DFT results

formula; system; functional; remark; quadrupole coupling C_Q of ¹⁷O [MHz]
underdense amorphous InGaZnO4 of density 4.75 g/cm³; "O atom (bonded to 1 Ga and 3 Zn; to 1 Ga and 2 Zn without the defect; 3.57 Å from the defect) at an O vacancy holding one H (charge +1; as H on metal; the missing O was bonded to 2 Ga and 1 Zn; nearest metals Zn at 2.0 Å, Ga at 2.5 Å, Ga at 3.3 Å, In at 3.6 Å and In at 3.7 Å)"; HSE06 on r2SCAN geometries; "such values missed their lab check; a learned potential made the glass; includes a lasting rearrangement of the glass; the sign means little, as η is near 1"; 3.81